With DFT-HSE06, we obtain for TiNiGe (P-6m2) a N(E) within ~0.2 eV of EF of 0.413 states/eV per atom, an average band velocity magnitude at EF of 4.602 10⁵ m/s, an isotropic shear modulus μ (Hill approximation) of 84.00 GPa, an aggregate Young's modulus Y (VRH) of 216.7 GPa, a second-order elastic constant C11 of 324.4 GPa and a second-order elastic constant C12 of 137.1 GPa.

With DFT-r2SCAN, we obtain for ordered TiPtGe0.5Si0.5 (P-4m2) (remark: doubtful) an electron effective mass m* of 0.58 m₀.